Simulation summary

According to MACE-MPA-0 (machine-learned potential), Mg<sub>2</sub>ScNbO<sub>6</sub> in C2/m has a Hill shear modulus of 86.67 GPa, an E<sub>Hill</sub> of 221.9 GPa, a ν<sub>H</sub> of 0.280, a polycrystalline longitudinal sound velocity of 8.378 km/s, a polycrystalline shear wave velocity of 4.631 km/s and an elastic Debye temperature θ<sub>D</sub> of 678.5 K.

At the PET-OMat-S (machine-learned potential) level, Mn2CdZnO4 in I-42m (remark: not the ground state) shows a Hill shear modulus of 27.82 GPa, an E<sub>Hill</sub> of 76.74 GPa, an elastic constant C<sub>11</sub> of 130.3 GPa, an elastic constant C<sub>12</sub> of 99.26 GPa, an elastic constant C<sub>13</sub> of 94.79 GPa and an elastic constant C<sub>33</sub> of 117.6 GPa.

According to SevenNet-l3i5 (machine-learned potential), Li<sub>4</sub>AgAu<sub>3</sub>O<sub>4</sub> in C2/m has a Hill shear modulus of 20.77 GPa, an E<sub>Hill</sub> of 56.30 GPa, a ν<sub>H</sub> of 0.355, a polycrystalline longitudinal sound velocity of 3.334 km/s, a polycrystalline shear wave velocity of 1.579 km/s and an elastic Debye temperature θ<sub>D</sub> of 224.2 K.

According to PET-OMAD-S (machine-learned potential), Sn<sub>3</sub>Si<sub>11</sub> in R3m has a Hill shear modulus of 36.09 GPa, an E<sub>Hill</sub> of 92.85 GPa, an elastic constant C<sub>11</sub> of 126.0 GPa, an elastic constant C<sub>12</sub> of 47.48 GPa, an elastic constant C<sub>13</sub> of 41.72 GPa and an elastic constant C<sub>33</sub> of 138.3 GPa.

At the PET-MAD-S 1.6 (machine-learned potential) level, K<sub>4</sub>Ca<sub>2</sub>Cd<sub>2</sub>BiSb<sub>3</sub> in Fmm2 shows a Hill shear modulus of 13.44 GPa, an E<sub>Hill</sub> of 33.30 GPa, an ω<sub>max</sub>(Γ) of the simulation cell of 207.4 cm^-1, a ΔE<sub>mix</sub> vs. P-4m2 K<sub>2</sub>CaCdSb<sub>2</sub> and P-4m2 K<sub>2</sub>CaCdBi<sub>2</sub> of -1.204 meV atom⁻¹, a ν<sub>H</sub> of 0.239 and a polycrystalline longitudinal sound velocity of 3.099 km/s.

At the SevenNet-l3i5 (machine-learned potential) level, HfZrNi<sub>2</sub> in Amm2 shows a Hill shear modulus of 20.59 GPa, an E<sub>Hill</sub> of 58.63 GPa, a ν<sub>H</sub> of 0.423, a polycrystalline longitudinal sound velocity of 3.995 km/s, a polycrystalline shear wave velocity of 1.455 km/s and an elastic Debye temperature θ<sub>D</sub> of 193.1 K.

At the rigid-ion Morse (force field) level, Zr3GeO8 in P-43m shows a Hill shear modulus of 89.00 GPa, an E<sub>Hill</sub> of 239.3 GPa, an elastic constant C<sub>11</sub> of 503.4 GPa, an elastic constant C<sub>12</sub> of 132.9 GPa, an elastic constant C<sub>44</sub> of 51.83 GPa and a ν<sub>H</sub> of 0.344.

According to PET-OMat-S (machine-learned potential), MnFeAl<sub>2</sub> in Fm-3m has a Hill shear modulus of 47.15 GPa, an E<sub>Hill</sub> of 128.2 GPa, an elastic constant C<sub>11</sub> of 163.2 GPa, an elastic constant C<sub>12</sub> of 146.8 GPa, an elastic constant C<sub>44</sub> of 120.8 GPa and a ν<sub>H</sub> of 0.360.

According to DFT (PBEsol), Li<sub>3</sub>F<sub>2</sub>Cl in P-3m1 has a Hill shear modulus of 26.56 GPa, an E<sub>Hill</sub> of 68.39 GPa, an elastic constant C<sub>11</sub> of 100.0 GPa, an elastic constant C<sub>12</sub> of 41.61 GPa and an elastic constant C<sub>13</sub> of 25.35 GPa.

At the MACE-MPA-0 (machine-learned potential) level, CaAg<sub>2</sub>GaS<sub>4</sub> in I-42m shows a Hill shear modulus of 19.19 GPa, an E<sub>Hill</sub> of 51.35 GPa, an elastic constant C<sub>11</sub> of 98.38 GPa, an elastic constant C<sub>12</sub> of 54.98 GPa, an elastic constant C<sub>13</sub> of 27.78 GPa and an elastic constant C<sub>33</sub> of 73.01 GPa.

At the SevenNet-l3i5 (machine-learned potential) level, Ta<sub>3</sub>W<sub>2</sub>Nb in P4/mmm shows a Hill shear modulus of 38.45 GPa, an E<sub>Hill</sub> of 108.8 GPa, an elastic constant C<sub>11</sub> of 269.4 GPa, an elastic constant C<sub>12</sub> of 188.7 GPa, an elastic constant C<sub>13</sub> of 180.9 GPa and an elastic constant C<sub>33</sub> of 260.1 GPa.

According to SevenNet-0 (machine-learned potential), MoVFeAl in P4mm has a Hill shear modulus of 24.28 GPa, an E<sub>Hill</sub> of 69.10 GPa, an elastic constant C<sub>11</sub> of 184.9 GPa, an elastic constant C<sub>12</sub> of 127.2 GPa, an elastic constant C<sub>13</sub> of 130.4 GPa and an elastic constant C<sub>33</sub> of 208.7 GPa.

At the PET-OMat-S (machine-learned potential) level, MgHg<sub>2</sub>ZnTe<sub>3</sub>S in Cm shows a Hill shear modulus of 15.72 GPa, an E<sub>Hill</sub> of 41.57 GPa, an ω<sub>max</sub>(Γ) of the simulation cell of 303.8 cm^-1, a ΔE<sub>mix</sub> vs. I-42m MgHg<sub>2</sub>ZnS<sub>4</sub> and I-42m MgHg<sub>2</sub>ZnTe<sub>4</sub> of 14.57 meV atom⁻¹, a ν<sub>H</sub> of 0.323 and a polycrystalline longitudinal sound velocity of 3.171 km/s.

According to MACE-MPA-0 (machine-learned potential), LaNi<sub>2</sub>Ga in R-3m has a Hill shear modulus of 34.15 GPa, an E<sub>Hill</sub> of 90.21 GPa, an elastic constant C<sub>11</sub> of 146.8 GPa, an elastic constant C<sub>12</sub> of 63.30 GPa, an elastic constant C<sub>13</sub> of 50.37 GPa and an elastic constant C<sub>33</sub> of 135.9 GPa.

According to SevenNet-0 (machine-learned potential), Au<sub>2</sub>AgAl in Immm has a Hill shear modulus of 8.58 GPa, an E<sub>Hill</sub> of 25.09 GPa, a ν<sub>H</sub> of 0.462, a polycrystalline longitudinal sound velocity of 3.095 km/s, a polycrystalline shear wave velocity of 0.821 km/s and an elastic Debye temperature θ<sub>D</sub> of 108.0 K.

According to PET-OMat-S (machine-learned potential), ZrPdGa in P-6m2 has a Hill shear modulus of 42.62 GPa, an E<sub>Hill</sub> of 114.0 GPa, an elastic constant C<sub>11</sub> of 223.5 GPa, an elastic constant C<sub>12</sub> of 108.7 GPa, an elastic constant C<sub>13</sub> of 93.28 GPa and an elastic constant C<sub>33</sub> of 108.3 GPa.

According to MACE-MPA-0 (machine-learned potential), NaBa2SbO in P4/mmm has a Hill shear modulus of 25.99 GPa, an E<sub>Hill</sub> of 64.24 GPa, an elastic constant C<sub>11</sub> of 79.35 GPa, an elastic constant C<sub>12</sub> of 22.09 GPa, an elastic constant C<sub>13</sub> of 24.65 GPa and an elastic constant C<sub>33</sub> of 64.81 GPa.

At the DFT (PBEsol) level, calcium pyrovanadate in C2/m shows a Hill shear modulus of 30.03 GPa, an E<sub>Hill</sub> of 79.80 GPa, an ω<sub>max</sub>(Γ) of the simulation cell of 921.2 cm^-1, a ν<sub>H</sub> of 0.329, a polycrystalline longitudinal sound velocity of 6.223 km/s and a polycrystalline shear wave velocity of 3.144 km/s.

According to DFT (PBEsol), In<sub>2</sub>GaAs<sub>2</sub>P in Cm has a Hill shear modulus of 32.97 GPa, an E<sub>Hill</sub> of 84.20 GPa, a ν<sub>H</sub> of 0.277, a H<sub>V</sub> (empirical estimate) of 4.978 GPa, a polycrystalline longitudinal sound velocity of 4.511 km/s and a polycrystalline shear wave velocity of 2.505 km/s.

At the PET-OMAD-S (machine-learned potential) level, AuPd<sub>4</sub>In in P3m1 shows a Hill shear modulus of 37.14 GPa, an E<sub>Hill</sub> of 103.6 GPa, an elastic constant C<sub>11</sub> of 193.8 GPa, an elastic constant C<sub>12</sub> of 147.2 GPa, an elastic constant C<sub>13</sub> of 131.9 GPa and an elastic constant C<sub>33</sub> of 290.9 GPa.

According to MACE-MPA-0 (machine-learned potential), MnInNO in Pmc2<sub>1</sub> (remark: not the ground state) has a Hill shear modulus of 37.30 GPa, an E<sub>Hill</sub> of 99.53 GPa, a ν<sub>H</sub> of 0.334, a polycrystalline longitudinal sound velocity of 5.276 km/s, a polycrystalline shear wave velocity of 2.634 km/s and an elastic Debye temperature θ<sub>D</sub> of 353.4 K.

At the PET-OMat-S (machine-learned potential) level, MoTiCN in P2/m shows a Hill shear modulus of 152.4 GPa, an E<sub>Hill</sub> of 387.3 GPa, a ν<sub>H</sub> of 0.271, a polycrystalline longitudinal sound velocity of 8.313 km/s, a polycrystalline shear wave velocity of 4.660 km/s and an elastic Debye temperature θ<sub>D</sub> of 715.6 K.

According to PET-OMAD-S (machine-learned potential), NbMoPd in P4/nmm has a Hill shear modulus of 66.19 GPa, an E<sub>Hill</sub> of 180.0 GPa, an elastic constant C<sub>11</sub> of 293.0 GPa, an elastic constant C<sub>12</sub> of 199.8 GPa, an elastic constant C<sub>13</sub> of 162.0 GPa and an elastic constant C<sub>33</sub> of 295.2 GPa.

At the GFN1-xTB (tight binding) level, Pb<sub>3</sub>SnSe<sub>3</sub>Te in R3m shows a Hill shear modulus of 48.78 GPa, an E<sub>Hill</sub> of 125.5 GPa, an elastic constant C<sub>11</sub> of 166.0 GPa, an elastic constant C<sub>12</sub> of 43.41 GPa, an elastic constant C<sub>13</sub> of 86.52 GPa and an elastic constant C<sub>33</sub> of 119.1 GPa.

According to PET-OMat-S (machine-learned potential), Ba<sub>2</sub>CoAuN in P4/mmm has a Hill shear modulus of 26.99 GPa, an E<sub>Hill</sub> of 70.68 GPa, an elastic constant C<sub>11</sub> of 103.3 GPa, an elastic constant C<sub>12</sub> of 30.59 GPa, an elastic constant C<sub>13</sub> of 23.93 GPa and an elastic constant C<sub>33</sub> of 217.0 GPa.

At the SevenNet-l3i5 (machine-learned potential) level, Mg<sub>2</sub>Si<sub>2</sub>P<sub>3</sub>Sb in C2 shows a Hill shear modulus of 22.97 GPa, an E<sub>Hill</sub> of 61.18 GPa, a ν<sub>H</sub> of 0.332, a polycrystalline longitudinal sound velocity of 5.663 km/s, a polycrystalline shear wave velocity of 2.841 km/s and an elastic Debye temperature θ<sub>D</sub> of 332.2 K.

At the PET-MAD-S 1.6 (machine-learned potential) level, Sc<sub>2</sub>SbTe in R3m shows a Hill shear modulus of 37.42 GPa, an E<sub>Hill</sub> of 94.39 GPa, an elastic constant C<sub>11</sub> of 113.3 GPa, an elastic constant C<sub>12</sub> of 35.02 GPa, an elastic constant C<sub>13</sub> of 46.59 GPa and an elastic constant C<sub>33</sub> of 110.3 GPa.

At the rigid-ion Morse (force field) level, LiFeTi<sub>2</sub>O<sub>6</sub> in R3 (remark: not the ground state) shows a Hill shear modulus of 87.81 GPa, an E<sub>Hill</sub> of 225.1 GPa, an elastic constant C<sub>11</sub> of 334.1 GPa, an elastic constant C<sub>12</sub> of 127.8 GPa, an elastic constant C<sub>13</sub> of 85.86 GPa and an elastic constant C<sub>33</sub> of 292.2 GPa.

According to PET-MAD-S 1.6 (machine-learned potential), TaTiB<sub>4</sub> in Pmmm (1/1 SL) has a Hill shear modulus of 212.4 GPa, an E<sub>Hill</sub> of 478.3 GPa, a ν<sub>H</sub> of 0.126, a polycrystalline longitudinal sound velocity of 7.617 km/s, a polycrystalline shear wave velocity of 4.983 km/s and an elastic Debye temperature θ<sub>D</sub> of 787.4 K.

According to PET-MAD-S 1.6 (machine-learned potential), Mg2HgZnSe4 in P-4m2 has a Hill shear modulus of 18.59 GPa, an E<sub>Hill</sub> of 49.59 GPa, an elastic constant C<sub>11</sub> of 79.02 GPa, an elastic constant C<sub>12</sub> of 26.97 GPa, an elastic constant C<sub>13</sub> of 43.00 GPa and an elastic constant C<sub>33</sub> of 63.65 GPa.

At the SevenNet-l3i5 (machine-learned potential) level, LaScPt<sub>2</sub>Ge<sub>2</sub> in P-3m1 shows a Hill shear modulus of 27.98 GPa, an E<sub>Hill</sub> of 77.23 GPa, an elastic constant C<sub>11</sub> of 183.3 GPa, an elastic constant C<sub>12</sub> of 122.0 GPa, an elastic constant C<sub>13</sub> of 73.75 GPa and an elastic constant C<sub>33</sub> of 115.9 GPa.

According to PET-OMat-S (machine-learned potential), ZnCd<sub>3</sub>STe<sub>3</sub> in R3m has a Hill shear modulus of 15.54 GPa, an E<sub>Hill</sub> of 41.21 GPa, an elastic constant C<sub>11</sub> of 63.72 GPa, an elastic constant C<sub>12</sub> of 28.47 GPa, an elastic constant C<sub>13</sub> of 24.74 GPa and an elastic constant C<sub>33</sub> of 72.58 GPa.